Simulation summary

When BaSb2Zn (#129) ((001)-plane biaxial strain: +2.4%, cell clamped out of plane) is calculated with PET-OMAD-S (machine-learned potential), the energy relative to the unstrained cell is 10.64 meV/atom and the mean in-plane stress, positive in tension is 2.270 GPa.
We ran hybrid DFT (HSE06) on O2Si (#40) and found that its lattice constant a is 8.370 Å, its lattice constant b is 8.864 Å, its lattice constant c is 5.053 Å, its density is 2.129 g/cm³, its mean distance to the nearest neighbour is 1.608 Å and its shortest distance from O to its first shell of neighbours is 1.608 Å. As measured, O2Si (amorphous, fused quartz glass) has a density of 2.2 g/cm³ (293 K).
When Hf5Cd4Al (P4/mmm) is calculated with HISS, the volume is 20.6 Å³ per atom.
When N2NbTa3Zr2 (#99) ((001) in-plane biaxial strain of -1.6%) is calculated with PBEsol+DMFT, the calculated band gap is 0.00 eV.
When Hg2SSe3Zn2 (#156) ((0001) in-plane biaxial strain of +2.4%) is calculated with hybrid DFT (HSE06), the strain normal to the (0001) plane is -1.604 %.
We ran MACE-MPA-0 (machine-learned potential) on Mn6PdRu (#200) (remark: not the ground state) and found that its formation energy is 0.08 eV per atom.
When a 2D sheet of MoReSe4 is calculated with DFT (LDA), the density of states within about 0.2 eV of the Fermi level is 0.414 states/eV per atom.
When CoGaRhTi (#119) is calculated with PBEsol+DMFT, the largest lasting moment of a d shell in the paramagnet is 0.541 μB, the largest instantaneous moment of a d shell is 1.547 μB and the mass enhancement of the quasiparticles is 1.715.
We ran GW (G0W0 from PBEsol) on AgAl2LiSe8Sn2 (#44) (+1.5% [001] uniaxial strain) and found that its calculated smallest direct gap is 0.637 eV and its median energy of the optical transitions is 4.980 eV.
We ran DFT-PBEsol on Cd8Al (I4/mmm) and found that its calculated band gap is 0.00 eV.
We ran DFT (LDA) on Ga4Mn3PdY2 (#115) and found that its density of states within about 0.2 eV of the Fermi level is 0.891 states/eV per atom, its spin polarisation near the Fermi level is -24.05 % and its largest spin moment on one atom is 3.076 μB.
When chlorothiazide (C7H6ClN3O4S2) (#1) ((001)-plane biaxial strain: +1.5%, cell clamped out of plane) is calculated with HSE06+D3, the calculated band gap is 4.59 eV.
We ran DFT-PBEsol on TlY3 (#221) and found that its density is 7.147 g/cm³, its mean distance to the nearest neighbour is 3.382 Å, its lattice constant a is 4.784 Å and its mean distance from the Y site to its 12 nearest neighbours is 3.382 Å.
When PtV8 (#139) is calculated with SevenNet-l3i5 (machine-learned potential) (remark: without LO-TO splitting), the highest zone-center phonon frequency is 271 cm⁻¹.
We ran DFT (LDA) on FePtTaTi (#216) (at the lattice parameters of TiTaFeCo) and found that its net magnetic moment is 0.23 μB per atom.
We ran DFT (r2SCAN) on GaRh2SiY (#129) and found that its bulk modulus is 156 GPa.
We ran DFT-PBEsol on Al8P5Sb3 (Amm2) and found that its formation energy is -0.35 eV per atom.
When Ge11SiSn2 (#160) is calculated with PET-MAD-S 1.6 (machine-learned potential), the lowest optical phonon at the zone centre (negative if imaginary) is 25.86 cm⁻¹.
We ran hybrid DFT (HSE06) on Cl6NbRb (#12) (at the lattice parameters of RbVCl6) (remark: doubtful) and found that its hole mass (harmonic mean over directions) is 4.299 m_e.
When AlF6La (#225) (+2% [110] uniaxial strain) is calculated with EV93 (remark: doubtful), the hole mass (harmonic mean over directions) is 5.723 m_e.
When Ni4In3Sn3 (P2/c) is calculated with DFT (r2SCAN), the lattice constant a is 5.271 Å, the lattice constant b is 8.866 Å, the lattice constant c is 7.674 Å, the density is 8.662 g/cm³, the mean distance to the nearest neighbour is 2.622 Å and the β of the conventional cell is 90.20 °.
When AgAuO6Sr4 (#63) (20 GPa) is calculated with SCAN, the calculated band gap is 1.81 eV.
When CaMnRuGe2 (I-4m2) (spins 120° spiral) is calculated with AM05, the net magnetic moment is 0.00 μB per atom.
When Fe5Pb (#123) is calculated with DFT (r2SCAN), the bulk modulus is 96 GPa.